First-principles data

| compound | symmetry | case | functional | result |
|---|---|---|---|---|
| SrCu2Se2 | P-3m1 | (11-20) surface, 6.2 Å film | N12 | ionization energy 3.50 eV |
| Rh-Ni-In compound Rh$_{5}$NiIn$_{6}$ | P2/m, No. 10 | - | PBEsol | density of states within about 0.4 eV of the Fermi level 0.418 states/eV per atom; shear modulus (Hill average) 60.44 GPa; Young's modulus (Hill average) 161.9 GPa; Poisson's ratio (Hill average) 0.339; longitudinal speed of sound in a polycrystal 4.778 km/s; transverse speed of sound in a polycrystal 2.357 km/s |